Calculations on monoclinic benzene (C6H6) (P21/c) (+1.5% biaxial strain in the (001) plane) with mTASK yield an electron effective mass of 2.19 m₀.
With r2SCAN meta-GGA, we obtain for beta′-MoO₃ (at a pressure of 1.5 GPa) an electron effective mass of 0.60 m₀.
Calculations on InAlPAs (P3m1, trigonal) with r2SCAN meta-GGA (remark: doubtful) yield an electron effective mass of 0.13 m₀.
With optB86b-vdW, we obtain for Pb₃MgS₄ (P4/mmm, tetragonal) (+1% biaxial strain parallel to (001)) an electron effective mass of 0.16 m₀.
With r2SCAN+D3(BJ), we obtain for C₄H₉NO₂Se (P1̄, triclinic) (at a pressure of 1.5 GPa) an electron effective mass of 1.79 m₀.
Calculations on Y3Lu3Ta2O14 (C2) (+1.2% shear strain between [010] and [001]) with r2SCAN meta-GGA yield an electron effective mass of 1.20 m₀.
With TPSS, we obtain for CsCl-type CsBr (Pm-3m) an electron effective mass of 0.32 m₀.
With WC, we obtain for Zr₃TiS₈ (P4̄3m, cubic) an electron effective mass of 0.63 m₀.
Calculations on ZrMoWO₈ (Cm, monoclinic) (+1.5% strain along the [010] axis, no transverse cell relaxation) with DFT (PBEsol) yield an electron effective mass of 0.81 m₀.
Calculations on Li₂Ba₂AsBi (P6̄m2, hexagonal) (in the Li₂Ba₂SbBi lattice) with WC yield an electron effective mass of 0.10 m₀.
Calculations on C₁₂H₁₀As₂Te₂ (P1, triclinic) with DFT-LDA yield an electron effective mass of 2.83 m₀.
With r2SCAN meta-GGA, we obtain for LiSr₂AuO₄ (P4/mmm, tetragonal) (+2% (001) biaxial strain, out-of-plane dimension fixed) an electron effective mass of 1.01 m₀.
With SCAN+rVV10, we obtain for Hf2Sn3S6Se4 (P3m1) (at 1 GPa) an electron effective mass of 0.53 m₀.
Calculations on Ba₂AlTaO₆ (Fm3̄m, cubic) with r2SCAN meta-GGA yield an electron effective mass of 0.92 m₀.
With r2SCAN meta-GGA, we obtain for Ba₂SrLu₄O₉ (R32, rhombohedral) (at a pressure of 20 GPa) an electron effective mass of 2.61 m₀.
With DFT (PBEsol), we obtain for ScAl6GaP8 (P3m1) an electron effective mass of 2.59 m₀.